{"compound": "a-InGaZnO4 model prepared by cooling at 3 K/ps", "system": "O atom (bonded to 2 In and 1 Zn; 1.74 Å from the defect) at interstitial H (charge +1; as a hydroxyl; nearest metals Zn at 2.4 Å, Zn at 2.5 Å, In at 2.6 Å, Ga at 2.9 Å and In at 3.0 Å)", "method": "LAK on r2SCAN geometries", "remark": "such values missed their lab check; a learned potential made the glass; includes a lasting rearrangement of the glass", "oxygen-17 quadrupolar coupling C_Q [MHz]": 4.23}